At the HSE level, a CoAl5(10-10) slab (space group P-3m1) (12.1 Å thick film) shows a net moment of 0.19 μB per atom.
According to BLYP, a LaV6Sn6(10-11) slab (space group P6/mmm) (4.2 Å thick film) has a net moment of 0.14 μB per atom.
At the GGA-PBEsol level, the (001) surface of Ti2NbPt3 (space group Imma) (11.8 Å film) shows a net moment of 0.00 μB per atom.
According to HSE12s, an Ag2CrO2(10-10) slab (space group P-3m1) (5.0 Å thick film) has a net moment of 0.60 μB per atom.
According to HISS, a MoSn2O6(001) slab (space group P42/mnm) (19.4 Å thick film) has a net moment of 0.11 μB per atom.
According to GGA-PBEsol, a NaCl-type USb(001) slab (9.1 Å thick film) has a net moment of 1.34 μB per atom.
At the N12 level, the (100) surface of Mn3Ga2Al2 (space group C2/m) (4.0 Å film) shows a net moment of 1.13 μB per atom.
According to TM, the (311) surface of L12 FePd3 (space group Pm-3m) (6.9 Å film) has a net moment of 1.07 μB per atom.